{"formula": "AgPtBa2", "sg": "P21/m", "xc": "r²SCAN", "spectral position of the reflectivity minimum [nm]": 490, "dip reflectance [%]": 35}
{"formula": "RhSbO4", "sg": "P21/c", "xc": "r²SCAN", "me* [mₑ]": 0.99}
{"formula": "Sn2AgRhBa", "sg": "I-4m2", "xc": "r²SCAN", "maximum ρλ over the transport axes [×10⁻¹⁶ Ω m²]": 17.7}
{"formula": "BiPd2Ca5", "sg": "I4/mcm", "xc": "r²SCAN", "electric field gradient (EFG) Vzz at palladium nuclei [×10²¹ V/m²]": -5.96, "EFG asymmetry parameter η at the Pd site": 0.56, "Pd quadrupolar coupling magnitude [MHz]": 95.1, "frequency of the uppermost Pd NQR line [MHz]": 27.1, "electric field gradient (EFG) Vzz at bismuth nuclei [×10²¹ V/m²]": 6.28, "EFG asymmetry parameter η at the Bi site": 0.00}
{"formula": "Y4GeS3", "sg": "I4/mmm", "xc": "r²SCAN", "C11 [GPa]": 217, "C12 [GPa]": 26.2, "C13 [GPa]": 26.0, "C33 [GPa]": 209, "C44 [GPa]": 42.2, "C66 [GPa]": 44.0}
{"formula": "C14H15N5O4", "sg": "P-1", "xc": "r²SCAN+rVV10", "NN H–N separation [angstrom]": 1.03, "NN C–H separation [angstrom]": 1.08, "NN O–N separation [angstrom]": 1.22, "NN C–O separation [angstrom]": 1.24, "NN C–N separation [angstrom]": 1.29, "shortest C–C bond length [angstrom]": 1.38}
{"formula": "Ta2Ce2O7Cl2", "sg": "C2/m", "xc": "r²SCAN+U", "Cl quadrupolar coupling magnitude [MHz]": 6.27, "frequency of the uppermost Cl NQR line [MHz]": 3.39}
{"formula": "VGa2FeO6", "sg": "C2/c", "xc": "r²SCAN+U", "Néel transition temperature [K]": 16, "molecular-field ordering temperature [K]": 31, "Weiss temperature θW [K]": 26, "bandwidth of the spin-wave dispersion [meV]": 14, "maximum spin-wave velocity [km s⁻¹]": 0.74, "slowest spin-wave velocity vsw [km s⁻¹]": 0.32}